First-principles data

lautite (CuAsS) (Pnma), (100) surface, 11.3 Å film / r2SCAN meta-GGA / mean nearest-neighbor separation: 2.247 Å / separation of the film's two opposite outermost atomic planes: 9.588 Å / minimum nearest-neighbour distance: 2.216 Å
PdFe(11-20) surface (R-3m), 9.5 Å thin film / DFT (PBE) / average DOS within approximately ±0.2 eV of the Fermi level: 0.902 states/eV per atom / degree of spin polarisation around EF: -64.68 % / highest spin magnetic moment among all atomic sites: 3.001 Bohr magnetons
Co4Al3Fe (Im-3m), molybdenum substituting for iron, 1 in every 4 substituted / DFT-LDA / average DOS within approximately ±0.4 eV of the Fermi level: 0.653 states/eV per atom / degree of spin polarisation around EF: 2.55 % / cell spin magnetic moment: 17.88 Bohr magnetons / highest spin magnetic moment among all atomic sites: 2.659 Bohr magnetons
Li2PdGa (F-43m), (110) surface, 12.8 Å film / DFT (PBEsol) / average DOS within approximately ±0.2 eV of the Fermi level: 0.432 states/eV per atom
corundum-type Ga2O3, magnesium substituting for gallium, 1 in every 16 substituted / DFT (PBEsol) / substitution energy E_sub: 0.39 eV
CoNiPd2Si8 (Pmmm) / r2SCAN meta-GGA / average DOS within approximately ±0.4 eV of the Fermi level: 0.238 states/eV per atom / CoNi3Si8–CoPd3Si8 mixing energy (Pmmm endmembers as reference): 12.15 meV atom⁻¹
Fe2CoO3 (I4/mmm), (001) surface, 12.6 Å film / DFT (PBEsol) (remark: doubtful) / magnetic moment per atom: 1.83 μB/atom
SrTiGeO5 (P2_1/c), vanadium substituting for germanium, 1 in every 4 substituted / DFT (PBEsol) / lattice parameter a: 6.814 Å / lattice constant b: 9.062 Å / c-axis lattice parameter: 7.221 Å / mean dopant–neighbour distance over the 4 closest atoms: 1.752 Å / volumetric strain based on volume per atom: 0.450 %